SrYAgTe3 [Cmcm] / HSE06 hybrid DFT / computed E_gap 1.48 eV